HSE gives a N_O center in baddeleyite (ZrO2) (O site type: 3 × Zr at mean 2.09 Å, spin polarization 0 μB at q = +3 and 1 μB at q = +2, metastable minimum used for q = +2) (remark: one charge is never the lowest (negative U); the spin is unsure; a lower electronic state was found; the carrier changes its orbital on the way; one vibration describes it poorly; from an extrapolated curve; such barriers missed their lab check, and real ones can be far lower) a classical barrier to electron trapping by the defect in charge state +3, from configuration-coordinate curves of 0.03 eV. r²SCAN predicts that an Au_Ti center in tetragonal BaTiO3 (remark: the perfect host is probably unstable at 0 K) has a shortest Au–O separation, defect charge -3 of 2.20 Å and an Au displacement from the ideal lattice site, charge state -3 of 0.09 Å. harmonic transition-state theory on rev-vdW-DF2 predicts that Al(CH3CH(CH2)CH3)2(Cp)(a) → Al(CH3CH(CH2)CH3)(Cp)(a) + CH3CH(CH2)CH3(a) on aluminum-terminated NiAl(100) (remark: this method missed its lab check on barriers; an adsorbate's ring lies on the surface, and has nearly left its metal) has a log10(k_rev/s⁻¹) at 300 °C, per site at unit coverages of 1.2. ωB97M-V//ωB97X-D3(BJ) gives electron ionization of gaseous Mn(NH2)(CO)3 with neutral loss of Mn(CO)3 to leave NH2⁺ and 2 free electrons (remark: not checked against measurements; unsure, as CCSD(T) disagrees; the double hybrid and the other functionals disagree) a thermodynamic energy threshold E_thr at 0 K of 14.39 eV. r²SCAN with half a core hole predicts that an O atom (neighbours In at 2.09 Å (which has 5 O), In at 2.22 Å (6 O), In at 2.29 Å (6 O), In at 2.31 Å (6 O)) in amorphous ternary oxide containing indium and zinc in a mole ratio of 1 to 2 (quenched sample no. 6, free of defects, convolved with a 1 eV broadening function, energies calibrated on the observed peak of ZnO) (remark: not checked against measurements; a learned potential made the glass) has a cross section at the 1st of 2 maxima in the O K-edge NEXAFS spectrum of 1.26 Mb and a cross section at the 2nd of 2 maxima in the O K-edge NEXAFS of 1.05 Mb. RPBE//r²SCAN+rVV10 gives the reaction SiH3(g) + H* → SiH4(g) (abstraction by a radical) at a surface Si atom on H-covered 3C-SiC(001)-2×1 (1.52 nm² cell) (remark: r2SCAN+rVV10 missed its lab check on barriers; a barrierless path may exist) an activation energy from the adsorbed state of 0.07 eV, a transition-state energy relative to the separated reactants of 0.18 eV, a ΔE‡_rev (adsorbed products) of 0.47 eV and an overall activation energy, largest rise from any state to a later one, with desorption included of 0.18 eV. PBEsol on HSE06 geometries predicts that an As_Ge center in rutile GeO2 (charge 0, spin 1/2, about D2h symmetry, nucleus: O with 3 Ge at 1.88 to 1.89 Å, 4.35 Å from the atom with the most spin, mean of 2 alike) (remark: this charge is never the stable one) has an isotropic hyperfine interaction with the oxygen-17 nucleus of -20.8 MHz, a ¹⁷O dipolar hyperfine coupling T (A∥ = a_iso + 2T) of -1.98 MHz, a CQ(¹⁷O) of 7.78 MHz and a N↑ − N↓ in the atom's Voronoi cell of 0.013 electrons. HSE06 on r²SCAN+rVV10 geometries gives zinc blende Al0.67Sc0.33N with As on 4.17% of the anion sites (zero stress, one Al32Sc16N46As2 special quasirandom structure (SQS)) (remark: not checked against measurements) a ΔEv relative to wurtzite (anion alignment) of -0.23 eV and a conduction-band offset relative to the wurtzite phase, aligned at the anions of -0.50 eV. r²SCAN+rVV10 with HSE06 band edges predicts that Cd on Ge's site in α-GeSe [Pnma] (remark: a charge may not be stable) has an E(0/-) - E_VBM of 1.04 eV, an E_CBM - E(0/-) of 0.32 eV, an E(-/2-) - E_VBM of 1.17 eV and an E_CBM - E(-/2-) of 0.19 eV. RPBE gives intergranular diffusion of Be along the Σ5 (310)[001] symmetrical tilt boundary in fcc Rh (remark: the same calculation in r2SCAN missed its lab check) a Q along [001] (formation + migration) of 1.41 eV, a Q along [1-30] (formation + migration) of 1.49 eV, an activation energy difference relative to bulk diffusion, along the easiest direction of -1.37 eV and an activation energy of the triple product sδD_gb minus that of bulk diffusion (easiest direction) of -2.25 eV. GGA-PBEsol predicts that the band of the Hf-O stretch of OH bonded to two Hf (mixed with the antisymmetric Hf-O stretch of O bonded to three Hf; bend of OH bonded to two Hf; one mode per cell) at the reacting site before the step O-H* + (O)2HfCl2* → (O)3HfCl* + HCl (earlier: HfCl4 binds at O-H and loses Cl as HCl, then the grafted group loses Cl as HCl to another O-H; one surface proton had also moved) on hydroxylated (001) surface of monoclinic HfO2 with 7.6 bridging OH groups per nm² (1.1 nm² surface cell) (remark: not checked against measurements; less sure, as it couples to atoms that were held) has an integrated IR absorption intensity per cell, polarised along the surface normal of 17 km/mol. HSE gives a K_Si center in zircon-type ZrSiO4 a shortest K–O separation, defect charge +2 of 2.30 Å, a K displacement from the ideal lattice site, charge state +2 of 1.41 Å, a shortest K–O separation, defect charge +1 of 2.28 Å, a K displacement from the ideal lattice site, charge state +1 of 1.27 Å, a shortest K–O separation, defect charge 0 of 2.30 Å and a K displacement from the ideal lattice site, charge state 0 of 1.11 Å. PBEsol on HSE06 geometries gives Pd on Ga's site in wurtzite GaN [P63mc] (charge 0, spin 3/2, about C3v symmetry, nucleus: Ga with 4 N at 1.93 to 1.95 Å, 3.21 Å from the atom with the most spin, mean of 6 alike) (remark: the isotropic part lacks core polarization) a ⁶⁹Ga isotropic hyperfine coupling of -3.76 MHz and a dipolar hyperfine coupling T(⁶⁹Ga) (A∥ = A_iso + 2T) of -0.97 MHz. r²SCAN with a full core hole predicts that an O atom (of a hydroxyl; neighbours Zn at 1.93 Å (which has 4 O), Zn at 2.01 Å (4 O); H at 0.970 Å; 0.97 Å from the defect) at interstitial H (charge +1; as a hydroxyl; nearest metals Zn at 2.5 Å, Zn at 2.7 Å, Zn at 2.8 Å, Ga at 2.8 Å and Ga at 3.1 Å) in amorphous ternary oxide containing gallium and zinc in a mole ratio of 1 to 2 (broadened by 1 eV, energy scale aligned to the experimental peak of ZnO) (remark: not checked against measurements; a learned potential made the glass; includes a lasting rearrangement of the glass) has a cross section at the 1st of 2 maxima in the O K-edge NEXAFS spectrum of 1.27 Mb and a cross section at the 2nd of 2 maxima in the O K-edge NEXAFS of 0.42 Mb. HSE predicts that a regular Ge-Ge bond with added NH near the interface of nitrided GeO2 on Ge(001) (at a depth of 1.1 Å in the Ge from interface 2) (remark: one site in one model; a lower structure may be missing; its rebonding leaves an atom further out short of a bond; not checked against measurements) has a binding energy (positive if bound) relative to a free NH radical, charge +2 before and after of 3.76 eV. TASK gives interstitial O near the interface of amorphous Al2O3 on β-Ga2O3(-201) (4.2 Å into the β-Ga2O3 from interface 1, bonded to 2 O at charge +2, bonded to 3 Ga at charge -2) (remark: one site in one model; a metastable level in HSE06; not converged with the cell's size; the same calculation in HSE06 missed its lab check) a Fermi-level position of the -1/-2 charge-state crossover above the β-Ga2O3 VBM of 2.05 eV. PBEsol on rescaled r²SCAN geometries gives a free-standing 0.47 nm diameter [110] nanowire of Al3Ti [I4/mmm] (D022 structure, 6 atoms per repeat (Al4Ti2), competing spin state with local moments up to 0.91 μB and a total of 1.84 μB) (remark: not checked against measurements; partly reconstructed from the ideal cut; another spin state competes) a ballistic conductance per unit cross-sectional area along the wire at 300 K of 0.681 ×10¹⁵ S/m². ωB97X-D3(BJ) gives the post-reaction complex of the gas-phase silylation Zr(N(CH3)2)4 + Si2H6 → Zr(N(CH3)2)3(SiH3) + SiH3N(CH3)2 (spin singlet) a Si–N distance (bond formed in the reaction) of 1.77 Å and a Mayer bond order for the silicon–nitrogen bond established in the course of the reaction of 0.88. PBEsol on HSE06 geometries predicts that a Mg_Ge center in diamond-cubic Ge (at the measured lattice, charge -1, spin 1/2, about Cs symmetry, nucleus: Ge with 4 Ge at 2.42 to 2.45 Å, 2.42 Å from the atom with the most spin) (remark: not fully relaxed; probably depends on the cell's size; sensitive to the k-mesh) has a N↑ − N↓ in the atom's Voronoi cell of 0.012 electrons. ωB97M-V/SMD//B3LYP-D4 with 12 explicit outer waters plus a DLPNO-CCSD(T) correction found without them predicts that the aqueous equilibrium [Bi(C2H8N2)(H2O)5]³⁺ ⇌ [Bi(C2H8N2)(OH)(H2O)4]²⁺ + H⁺ (ligand, in any protonation state: ethylenediamine) (remark: the same calculation in ωB97M-V/SMD missed its lab check; the method's mean absolute error on like measurements is 1.9 log units) has an ionisation constant pKa at 25 °C of -0.8. PW6B95-D3(BJ)//ωB97X-D3(BJ) gives the gas-phase addition of HI to RuOF4 to form Ru(OH)F4I (remark: not checked against measurements; spin-contaminated) an enthalpy change of the reaction at 298 K of -60.7 kJ mol⁻¹. GGA-PBEsol gives diffusion of the Cu vacancy along the coincidence interface of Al-terminated θ-CuAl2(001) with N-terminated WC-type TaN(0001) (matched at 3:15 surface cells, rotated by 15°, TaN strained by 0.1% and -3.7%) (remark: the same calculation in r2SCAN missed its lab check; an idealized interface) a ΔE_seg (reference: same defect in bulk CuAl2, negative = segregation favored) of -0.66 eV. r²SCAN+rVV10 predicts that one triplet O2 molecule in TiSi2O6 in non-crystalline form (guest in the most stable position of one cell, its centre 3.2 Å from the nearest atom of the empty glass, nearest guest–host pair O–Ti at 2.95 Å) (remark: not checked against measurements; a learned potential made the glass; bonds of the glass change; the search can miss sites where the gas takes an electron or reacts) has a ΔE_sol (free gas → dissolved state, negative if exothermic) of -0.34 eV and a zero-point energy correction to the solution energy of 0.02 eV. HSE06 on r²SCAN+rVV10 geometries gives scandium and vanadium co-doped HfO2, antipolar orthorhombic phase (Pbca), at 9.38% and 9.38% of cation sites, respectively (zero stress, one Hf26Sc3V3O64 special quasirandom structure (SQS)) (remark: not checked against measurements) a total energy difference with respect to the polar Pca2_1 polymorph of 29.1 meV per formula unit.